Computed values

formula & space group & case & method & WF [eV] \\
\hline
WCu₄Al₃ intermetallic & P4/mmm & (110) slab, 5.8 Å thick film & PBEsol & 4.5 \\